Calculated properties

clean Si(001)-(2×1) surface, reaction B2H6(g) → BH3* + BH3* (dissociative adsorption; the two halves go to opposite ends of two neighbouring dimers) at whichever two nearby dimer atoms give the lowest path (bare Si and bare Si), 2.36 nm² cell by transition-state theory on r²SCAN+rVV10 (remark: this method missed its lab check on barriers) → decadic logarithm of the rate per available site in 1/s, from the gas phase over the barrier, at 1 Torr and 400 °C 3.3, decadic logarithm of the rate per available site in 1/s, from the gas phase over the barrier, at 1 Torr and 600 °C 3.1, decadic logarithm of the rate per available site in 1/s, from the gas phase over the barrier, at 1 Torr and 800 °C 3.0, decadic logarithm of the rate per available site in 1/s, from the gas phase over the barrier, at 1 Torr and 1000 °C 3.0, log10[k(400 °C)/s⁻¹], starting from an intermediate 7.7, log10[k(600 °C)/s⁻¹], starting from an intermediate 9.0